Simulation summary

* Cu<sub>3</sub>CaBa<sub>4</sub>O<sub>9</sub> [Pm-3n, No. 223]: DFT (r2SCAN) occupation n_5p per Ba atom 5.9, Ba 5p-band center vs. E<sub>F</sub> (occupied states) -10.87 eV, occupation n_3d per Cu atom 9.1, Cu 3d-band center vs. E<sub>F</sub> (occupied states) -2.93 eV, occupation n_2p per O atom 5.2, O 2p-band center vs. E<sub>F</sub> (occupied states) -1.98 eV
* Rh<sub>5</sub>Sc<sub>2</sub>SiB<sub>2</sub> [P4/mbm, No. 127]: DFT (r2SCAN) occupation n_3d per Sc atom 1.8, Sc 3d-band center vs. E<sub>F</sub> (occupied states) -3.17 eV, occupation n_4d per Rh atom 8.3, Rh 4d-band center vs. E<sub>F</sub> (occupied states) -3.54 eV, occupation n_3p per Si atom 2.8, Si 3p-band center vs. E<sub>F</sub> (occupied states) -4.49 eV
* GaAl2Te3 [C2/m]: r²SCAN+rVV10 occupation n_5p per Te atom 4.3, occupied Te 5p band center relative to the valence band maximum -2.72 eV
* Mg(CH<sub>2</sub>N<sub>5</sub>)<sub>2</sub>·4H<sub>2</sub>O [P-1, No. 2]: r²SCAN+rVV10 occupation n_1s per H atom 0.4, occupied H 1s band center relative to the valence band maximum -7.26 eV
* Tc<sub>2</sub>NiCsO<sub>8</sub> [P-1, No. 2]: r²SCAN+U occupation n_2p per O atom 4.8, O 2p-band center vs. E<sub>F</sub> (occupied states) -5.31 eV
* TaPdNiTe<sub>3</sub> [P2<sub>1</sub>/m, No. 11]: r²SCAN+rVV10 occupation n_3d per Ni atom 8.9, Ni 3d-band center vs. E<sub>F</sub> (occupied states) -2.15 eV, occupation n_4d per Pd atom 9.3, Pd 4d-band center vs. E<sub>F</sub> (occupied states) -3.18 eV, occupation n_5d per Ta atom 4.1, Ta 5d-band center vs. E<sub>F</sub> (occupied states) -2.87 eV
* Sb2S6O21 [P-1]: r²SCAN+rVV10 occupation n_5s per Sb atom 1.8, occupied Sb 5s band center relative to the valence band maximum -5.64 eV, occupation n_5p per Sb atom 1.3, occupied Sb 5p band center relative to the valence band maximum -5.46 eV, occupation n_3p per S atom 1.3, occupied S 3p band center relative to the valence band maximum -6.59 eV
* FrMoBr6 [C2/c]: r²SCAN+U+rVV10 occupation n_4d per Mo atom 4.6, occupation n_4p per Br atom 5.3, occupied Br 4p band center relative to the valence band maximum -1.76 eV
* Cu<sub>10</sub>HfLa [Pmmm, No. 47]: DFT (r2SCAN) occupation n_5d per La atom 2.6, La 5d-band center vs. E<sub>F</sub> (occupied states) -2.81 eV, occupation n_4f per La atom 0.2, La 4f-band center vs. E<sub>F</sub> (occupied states) -2.43 eV, occupation n_5d per Hf atom 3.1, Hf 5d-band center vs. E<sub>F</sub> (occupied states) -2.65 eV
* BaLa3Al2 [Pmc21]: DFT (r2SCAN) occupation n_5p per Ba atom 5.8, Ba 5p-band center vs. E<sub>F</sub> (occupied states) -14.00 eV, occupation n_5d per La atom 2.3, La 5d-band center vs. E<sub>F</sub> (occupied states) -1.36 eV, occupation n_4f per La atom 0.1, La 4f-band center vs. E<sub>F</sub> (occupied states) -0.85 eV
* Co<sub>3</sub>MgBiO<sub>8</sub> [R-3m, No. 166]: r²SCAN+U occupation n_6s per Bi atom 1.3, occupied Bi 6s band center relative to the valence band maximum -9.67 eV, occupation n_6p per Bi atom 1.0, occupied Bi 6p band center relative to the valence band maximum -5.67 eV, occupation n_3d per Co atom 7.2, occupied Co 3d band center relative to the valence band maximum -2.39 eV
* Ca6Ge2NF [Fm-3m]: DFT (r2SCAN) occupation n_4s per Ge atom 1.7, occupied Ge 4s band center relative to the valence band maximum -7.62 eV, occupation n_4p per Ge atom 4.4, occupied Ge 4p band center relative to the valence band maximum -1.41 eV, occupation n_2p per N atom 4.9, occupied N 2p band center relative to the valence band maximum -3.01 eV
* BiErBa<sub>2</sub>O<sub>6</sub> [C2/m, No. 12]: DFT (r2SCAN) occupation n_6p per Bi atom 1.1, occupied Bi 6p band center relative to the valence band maximum -3.55 eV, occupation n_2p per O atom 5.1, occupied O 2p band center relative to the valence band maximum -1.36 eV
* Li6OsN4 [P42/nmc]: DFT (r2SCAN) occupation n_5d per Os atom 5.5, occupied Os 5d band center relative to the valence band maximum -5.90 eV, occupation n_2p per N atom 4.5, occupied N 2p band center relative to the valence band maximum -4.34 eV
* SnMnLaCaO<sub>6</sub> [P1, No. 1]: r²SCAN+U occupation n_5d per La atom 1.2, occupied La 5d band center relative to the valence band maximum -3.69 eV, occupation n_4f per La atom 0.2, occupied La 4f band center relative to the valence band maximum -2.76 eV, occupation n_3d per Mn atom 4.9, occupied Mn 3d band center relative to the valence band maximum -3.95 eV
* Gd<sub>2</sub>SrK<sub>7</sub>B<sub>15</sub>O<sub>30</sub> [R32, No. 155]: DFT (r2SCAN) occupation n_3p per K atom 6.0, occupied K 3p band center relative to the valence band maximum -11.52 eV, occupation n_5d per Gd atom 1.1, occupied Gd 5d band center relative to the valence band maximum -2.71 eV, occupation n_4f per Gd atom 7.1, occupied Gd 4f band center relative to the valence band maximum -1.62 eV